1. CH2C(C)C(C)CHO* dissociation to CH2C(C)C(C)CO* + H* at the (0001) surface of ruthenium: harmonic transition-state theory on RPBE//rev-vdW-DF2 log10 of the forward rate constant in s⁻¹ at 200 °C 9.0, log10 of the forward rate constant in s⁻¹ at 300 °C 9.9, log10 of the forward rate constant in s⁻¹ at 400 °C 10.5, lg(k_rev/s⁻¹) at 300 °C, site-normalised, unit coverages 7.7
2. surface reaction HCN* → CN* + H* on the Si-terminated PtSi(011) surface (axes b < a < c): harmonic transition-state theory on rev-vdW-DF2 (remark: this method missed its lab check on barriers; the saddle is mainly another motion than the bond's breaking) log10 of the forward rate constant in s⁻¹ at 200 °C 6.0, log10 of the forward rate constant in s⁻¹ at 300 °C 7.5, log10 of the forward rate constant in s⁻¹ at 400 °C 8.5, lg(k_rev/s⁻¹) at 300 °C, site-normalised, unit coverages 2.1, log10 of the reactive uptake coefficient per gas-surface collision at T = 300 °C -0.1
3. MoO(C2H5)F3* + H* → MoOF3* + C2H6* on Mo(110): harmonic transition-state theory on rev-vdW-DF2 (remark: this method missed its lab check on barriers) log10 of the forward rate constant in s⁻¹ at 200 °C, per site at unit coverages 1.7, log10 of the forward rate constant in s⁻¹ at 300 °C, per site at unit coverages 3.8, log10 of the forward rate constant in s⁻¹ at 400 °C, per site at unit coverages 5.3, lg(k_rev/s⁻¹) at 300 °C, site-normalised, unit coverages 3.3
4. surface reaction Al(CH3CH(CH2)CH3)3(ads) + RhCl(CO)2(ads) → Al(CH3CH(CH2)CH3)3Cl(ads) + Rh(CO)2(ads) on Al/Rh-terminated RhAl(110): harmonic transition-state theory on RPBE//rev-vdW-DF2 (remark: only an estimate, as no saddle converged) log10 of the forward rate constant in s⁻¹ at 200 °C, per site at unit coverages -0.2, log10 of the forward rate constant in s⁻¹ at 300 °C, per site at unit coverages 2.2, log10 of the forward rate constant in s⁻¹ at 400 °C, per site at unit coverages 3.8, lg(k_rev/s⁻¹) at 300 °C, site-normalised, unit coverages -4.6